First-principles data

SiC (space group P3m1)
functional: DFT (LDA)
density of states within about 0.2 eV of the Fermi level: 0.263 states/eV per atom

hcp Fe (space group P63/mmc), +1.5% uniaxial strain along [11-20]
functional: AM05
remark: doubtful
density of states within about 0.2 eV of the Fermi level: 1.256 states/eV per atom
mean Fermi velocity: 3.583 10⁵ m/s

layered perovskite Sr$_{2}$MoO$_{4}$ (space group I4/mmm), at 8 GPa
functional: DFT-PBEsol
density of states within about 0.2 eV of the Fermi level: 0.328 states/eV per atom

orthorhombic Cu$_{4}$Ag$_{2}$GaSn (space group Amm2), (010) plane strained biaxially by +1%
functional: DFT-PBEsol
density of states within about 0.2 eV of the Fermi level: 0.267 states/eV per atom
energy relative to the unstrained cell: 0.745 meV/atom
mean in-plane stress, positive in tension: 0.815 GPa

NbSbBr (space group P3m1)
functional: AM05
density of states within about 0.2 eV of the Fermi level: 0.658 states/eV per atom
mean Fermi velocity: 3.630 10⁵ m/s

L12 TiZn$_{3}$ (space group Pm$\bar{3}$m)
functional: DFT-r2SCAN
density of states within about 0.2 eV of the Fermi level: 0.740 states/eV per atom
mean Fermi velocity: 3.837 10⁵ m/s

cubic La$_{2}$CuHfS$_{6}$ (space group Fm$\bar{3}$m)
functional: DFT-PBE
density of states within about 0.2 eV of the Fermi level: 0.297 states/eV per atom

WTiO4 (space group Cmmm)
functional: DFT-r2SCAN
density of states within about 0.2 eV of the Fermi level: 0.615 states/eV per atom

orthorhombic W$_{3}$MoN$_{4}$ (space group Pmm2)
functional: WC
density of states within about 0.2 eV of the Fermi level: 0.515 states/eV per atom

orthorhombic Co$_{3}$Pd$_{3}$In$_{2}$Sb$_{2}$ (space group Pmm2)
functional: PBE+rVV10L
density of states within about 0.2 eV of the Fermi level: 0.743 states/eV per atom
spin polarisation near the Fermi level: -30.24 %
largest spin moment on one atom: 1.164 μB

Nb2WMo2 (space group R-3m)
functional: DFT-r2SCAN
density of states within about 0.2 eV of the Fermi level: 0.496 states/eV per atom

orthorhombic W$_{3}$Ge$_{2}$Si$_{4}$ (space group Fmm2)
functional: DFT-PBE
remark: doubtful
density of states within about 0.2 eV of the Fermi level: 0.121 states/eV per atom

orthorhombic TiMoAl$_{4}$ (space group Amm2)
functional: DFT (LDA)
density of states within about 0.2 eV of the Fermi level: 0.625 states/eV per atom

TiWN2 (space group P-6m2), +1% biaxial strain in the (0001) plane
functional: DFT-PBEsol
remark: doubtful: the average over energy may be far from the value at the Fermi level itself, and can even change the other way
density of states within about 0.2 eV of the Fermi level: 0.487 states/eV per atom

trigonal HfTa$_{2}$CN$_{2}$ (space group P3m1)
functional: DFT-r2SCAN
density of states within about 0.2 eV of the Fermi level: 0.361 states/eV per atom

La2TiScO6 (space group P4/mmm)
functional: DFT-r2SCAN
density of states within about 0.2 eV of the Fermi level: 0.300 states/eV per atom

Ti3Co3Ge2Si (space group P-6)
functional: WC
density of states within about 0.2 eV of the Fermi level: 0.767 states/eV per atom

ε-TaN (space group P$\bar{6}$2m), (0001) plane strained biaxially by +2%
functional: DFT-r2SCAN
remark: doubtful
density of states within about 0.2 eV of the Fermi level: 0.088 states/eV per atom

PbGe9 (space group Imm2)
functional: GFN1-xTB (tight binding)
density of states within about 0.2 eV of the Fermi level: 0.046 states/eV per atom

tetragonal Ta$_{2}$Cu (space group P4/mmm)
functional: r2SCAN+rVV10
density of states within about 0.2 eV of the Fermi level: 0.577 states/eV per atom
mean Fermi velocity: 4.788 10⁵ m/s

hexagonal HfTiN$_{2}$ (space group P$\bar{6}$m2), at the lattice parameters of HfZrN$_{2}$
functional: optB88-vdW
density of states within about 0.2 eV of the Fermi level: 0.328 states/eV per atom

NbNiAl2 (space group I-4m2), +3% biaxial strain in the (001) plane
functional: DFT (LDA)
density of states within about 0.2 eV of the Fermi level: 0.822 states/eV per atom
energy relative to the unstrained cell: 15.78 meV/atom
mean in-plane stress, positive in tension: 5.777 GPa

LiNbNCl (space group P-6m2), +2.4% biaxial strain in the (0001) plane
functional: PBE+D3(BJ)
density of states within about 0.2 eV of the Fermi level: 0.558 states/eV per atom
energy relative to the unstrained cell: 15.35 meV/atom
mean in-plane stress, positive in tension: 7.713 GPa

hexagonal Na$_{4}$SrCS (space group P$\bar{6}$m2)
functional: PBEsol+SOC
remark: doubtful
density of states within about 0.2 eV of the Fermi level: 0.189 states/eV per atom

Nb2C (space group P-3m1), +1.5% uniaxial strain along [11-20]
functional: DFT-PBE
density of states within about 0.2 eV of the Fermi level: 0.439 states/eV per atom
energy relative to the unstrained cell: 1.220 meV/atom
uniaxial stress, positive in tension: 2.776 GPa

Pt
functional: rVV10
density of states within about 0.2 eV of the Fermi level: 2.002 states/eV per atom
mean Fermi velocity: 3.855 10⁵ m/s
shear modulus (Hill average): 47.21 GPa
Young's modulus (Hill average): 132.4 GPa
elastic constant C11: 276.1 GPa
elastic constant C12: 200.8 GPa
measured: shear modulus = 59.7 GPa, Young's modulus = 170 GPa (polycrystal, wire), C11 = 347 GPa (fcc), C12 = 250.7 GPa (cubic, single crystal)

MoReS3Se, sheet, +1.5% uniaxial strain along a shortest lattice vector, other dimensions held
functional: DFT-PBE
density of states within about 0.2 eV of the Fermi level: 0.518 states/eV per atom

ZnCrSi (space group C2)
functional: DFT-PBEsol
density of states within about 0.2 eV of the Fermi level: 0.845 states/eV per atom
spin polarisation near the Fermi level: -6.90 %
largest spin moment on one atom: 0.896 μB

trigonal Zr$_{4}$Mo$_{2}$CN (space group P$\bar{3}$m1)
functional: DFT-PBEsol
density of states within about 0.2 eV of the Fermi level: 1.083 states/eV per atom

WC-type MoN
functional: DFT (LDA)
density of states within about 0.2 eV of the Fermi level: 0.520 states/eV per atom
mean Fermi velocity: 6.506 10⁵ m/s

trigonal TiMoC (space group P3m1), +1% [0001] uniaxial strain, lateral dimensions fixed
functional: TPSS
density of states within about 0.2 eV of the Fermi level: 0.539 states/eV per atom
mean Fermi velocity: 1.977 10⁵ m/s

tetragonal HfAl (space group P4/mmm)
functional: PBEsol+SOC
density of states within about 0.2 eV of the Fermi level: 0.757 states/eV per atom
mean Fermi velocity: 5.001 10⁵ m/s